Simulation summary

Task: estimate the r²SCAN result for KCuTe2 [P4/nmm] (wavelength: 633, thickness: 10).
Answer: yellowness (b*) 9, C* 14, total solar absorptance of a smooth, flat surface 42 %, visible light transmittance of a 10 nm thick film 84 % and width of the spectral range with hyperbolic behavior 2.00 eV